When Ba4Nb2O9 in P321 is calculated with HSE06, the calculated minimum direct band gap is 5.33 eV, the calculated density is 5.66 g/cm³ and the E_compound − E_competing phases is -43 meV atom⁻¹.
We ran HSE06 on Al2Te4O11 in Pc and found that its calculated minimum direct band gap is 4.19 eV, its calculated Eg (with SOC) is 4.05 eV, its calculated density is 5.02 g/cm³ and its E_compound − E_competing phases is 0 meV atom⁻¹.
When Mg2CdSeS2 in Cmc21 is calculated with HSE06, the calculated minimum direct band gap is 3.44 eV.
We ran HSE06 on Sr3P4 in Fdd2 and found that its calculated minimum direct band gap is 1.75 eV, its calculated Eg (with SOC) is 1.55 eV, its calculated density is 3.53 g/cm³ and its E_compound − E_competing phases is -5 meV atom⁻¹.
We ran HSE06 on Hf3SiO8 in I-42m and found that its calculated minimum direct band gap is 6.56 eV, its calculated density is 9.07 g/cm³ and its E_compound − E_competing phases is 65 meV atom⁻¹.
We ran r2SCAN on Mg2C3 (magnesium sesquicarbide) in C2/m and found that its calculated minimum direct band gap is 2.63 eV.
We ran r2SCAN on CaY2BeO5 in Pna21 and found that its calculated minimum direct band gap is 4.68 eV.
When Si3As4 in P-43m is calculated with HSE06, the calculated minimum direct band gap is 0.99 eV.